DFT results

ZrAs₂O₅ in C2/m
functional: r2SCAN+rVV10
ρ_calc: 5.39 g/cm3
ΔE vs. competing phases: 103 meV per atom
atomisation energy per atom: 5.43 eV atom⁻¹

TiRu2 in Cm
functional: r²SCAN
ρ_calc: 9.78 g/cm3
ΔE vs. competing phases: 31 meV per atom
atomisation energy per atom: 6.29 eV atom⁻¹
total DOS at the Fermi energy: 0.46 per eV per atom

GeS₃ in Pna2₁
functional: r²SCAN
ρ_calc: 2.72 g/cm3
atomisation energy per atom: 3.40 eV atom⁻¹
observed: GeS3 (amorphous): density = 2.5 g/cm³

Li₃CoFeS₄ in Cm
functional: r²SCAN
ρ_calc: 2.67 g/cm3
ΔE vs. competing phases: 86 meV per atom
atomisation energy per atom: 3.84 eV atom⁻¹

Ag3NiNbO5 in P21
functional: r2SCAN+U
ρ_calc: 6.77 g/cm3
ΔE vs. competing phases: 7 meV per atom

NbCrP₃ in P2₁/m
functional: r2SCAN+rVV10
ρ_calc: 5.19 g/cm3
ΔE vs. competing phases: 31 meV per atom
atomisation energy per atom: 4.92 eV atom⁻¹
total DOS at the Fermi energy: 0.21 per eV per atom

InRhF6 in R-3
functional: r²SCAN
ρ_calc: 5.27 g/cm3
ΔE vs. competing phases: 19 meV per atom
atomisation energy per atom: 3.90 eV atom⁻¹

Mg₂CoO₄ in P4₁22
functional: r2SCAN+U
ρ_calc: 4.17 g/cm3
ΔE vs. competing phases: 171 meV per atom

ScWAs3 in C2/m
functional: r2SCAN+rVV10
ρ_calc: 7.46 g/cm3
ΔE vs. competing phases: 345 meV per atom
atomisation energy per atom: 4.71 eV atom⁻¹
total DOS at the Fermi energy: 0.36 per eV per atom

La₂ScN₃ in P6₃/mmc
functional: r²SCAN
ρ_calc: 5.27 g/cm3
ΔE vs. competing phases: 189 meV per atom
atomisation energy per atom: 5.93 eV atom⁻¹

Yb₂MoN₄ in Pnma
functional: r²SCAN
ρ_calc: 8.95 g/cm3
ΔE vs. competing phases: 14 meV per atom
atomisation energy per atom: 5.23 eV atom⁻¹

BaTi₂PdAs₄ in P1̄
functional: r2SCAN+rVV10
ρ_calc: 6.26 g/cm3
ΔE vs. competing phases: 48 meV per atom
atomisation energy per atom: 4.56 eV atom⁻¹
total DOS at the Fermi energy: 0.36 per eV per atom

CsAuCd₂ in R3m
functional: r²SCAN
ρ_calc: 6.66 g/cm3
ΔE vs. competing phases: -7 meV per atom
atomisation energy per atom: 1.79 eV atom⁻¹
total DOS at the Fermi energy: 0.40 per eV per atom

Ba₃MnIr₃O₁₄ in Cm
functional: r²SCAN
ρ_calc: 7.46 g/cm3
ΔE vs. competing phases: 289 meV per atom
atomisation energy per atom: 4.79 eV atom⁻¹
total DOS at the Fermi energy: 0.28 per eV per atom

ScHf₃N₅ in P1̄
functional: r²SCAN
ρ_calc: 9.39 g/cm3
ΔE vs. competing phases: 0 meV per atom

aluminum phosphate in I4̄3m
functional: r²SCAN
ρ_calc: 1.61 g/cm3
ΔE vs. competing phases: 27 meV per atom
atomisation energy per atom: 5.89 eV atom⁻¹
observed: AlPO4 (rhombohedral): density = 2.56 g/cm³ (298 K)